DFT results

| Crystal | System | Functional | Remark | Result |
|---|---|---|---|---|
| a-In-Zn-O (cation ratio In:Zn = 1:3) | Zn atom (bonded to 4 O; 3.05 Å from the defect) at interstitial H (charge -1; as a hydroxyl; nearest metals Zn at 2.4 Å, Zn at 2.4 Å, Zn at 2.7 Å, Zn at 2.8 Å and Zn at 2.9 Å) | r2SCAN meta-GGA | such values missed their lab check; a learned potential made the glass; it may ionize in a larger cell; metals trap two of the electrons, and in HSE06 such forms are almost never as stable as charge +1; includes a lasting rearrangement of the glass | quadrupole coupling C_Q of ⁶⁷Zn -15.9 MHz; field-gradient asymmetry η 0.38 |
| amorphous In-Zn oxide (In:Zn = 1:5) | Zn atom (bonded to 4 O at 1.99 to 2.11 Å), defect-free, quenched sample 5 | HSE06 on r2SCAN geometries | such values missed their lab check; a learned potential made the glass | quadrupole coupling C_Q of ⁶⁷Zn 34.2 MHz |
| a-Ga-Zn-O (cation ratio Ga:Zn = 1:2) | Zn atom (bonded to 4 O; 2.56 Å from the defect) at an O vacancy (charge +2; the missing O was bonded to 1 Ga and 2 Zn; nearest metals Zn at 1.9 Å, Ga at 2.2 Å, Zn at 2.6 Å, Ga at 3.2 Å and Ga at 3.9 Å) | LAK on r2SCAN geometries | such values missed their lab check; a learned potential made the glass; includes a lasting rearrangement of the glass | quadrupole coupling C_Q of ⁶⁷Zn -29.0 MHz |
| a-Ga-Zn-O (cation ratio Ga:Zn = 1:5) | Zn atom (bonded to 4 O at 1.93 to 2.05 Å), defect-free quenched configuration #4 | r2SCAN meta-GGA | such values missed their lab check; a learned potential made the glass | quadrupole coupling C_Q of ⁶⁷Zn 16.0 MHz; field-gradient asymmetry η 0.70 |
| a-In-Zn-O (cation ratio In:Zn = 1:2) | Zn atom (bonded to 4 O at 1.91 to 2.00 Å), defect-free quenched configuration #3 | HSE06 on r2SCAN geometries | such values missed their lab check; a learned potential made the glass | quadrupole coupling C_Q of ⁶⁷Zn -17.6 MHz |
| amorphous 2:1:3 indium-gallium-zinc oxide | Zn atom (bonded to 4 O; 3.24 Å from the defect) at interstitial H (charge -1; as a hydroxyl; nearest metals Ga at 2.3 Å, Zn at 2.6 Å, Ga at 2.6 Å, In at 2.8 Å and In at 2.8 Å) | LAK on r2SCAN geometries | such values missed their lab check; a learned potential made the glass; metals trap two of the electrons, and in HSE06 such forms are almost never as stable as charge +1; includes a lasting rearrangement of the glass; the sign means little, as η is near 1 | quadrupole coupling C_Q of ⁶⁷Zn 19.0 MHz |
| amorphous InGaZnO4 (cooled at 270 K/ps) | Zn atom (with a share of the trapped electrons; neighbours O at 1.98, 2.17 and 2.20 Å; nearest metal In at 2.58 Å; 1.57 Å from the defect) at an O vacancy with one H 3.0 Å away (charge -1; as H on metal; the missing O was bonded to 1 In, 1 Ga and 1 Zn; the metals nearest to the vacant site are Zn at 1.6 Å, In at 2.0 Å, Ga at 2.5 Å, Zn at 3.1 Å and Zn at 3.5 Å) | LAK on r2SCAN geometries | such values missed their lab check; a learned potential made the glass; it may ionize in a larger cell; metals trap two of the electrons, and in HSE06 such forms are almost never as stable as charge +1; includes a lasting rearrangement of the glass | quadrupole coupling C_Q of ⁶⁷Zn -26.4 MHz; field-gradient asymmetry η 0.52 |
| amorphous Ga-Zn oxide (Ga:Zn = 1:1) | Zn atom (bonded to 4 O; 3.71 Å from the defect) at an O vacancy holding one H (charge +1; as H on metal; the missing O was bonded to 1 Ga and 3 Zn; nearest metals Zn at 1.9 Å, Zn at 1.9 Å, Ga at 2.0 Å, Zn at 2.4 Å and Zn at 3.7 Å) | r2SCAN meta-GGA | such values missed their lab check; a learned potential made the glass | quadrupole coupling C_Q of ⁶⁷Zn 32.4 MHz; field-gradient asymmetry η 0.55 |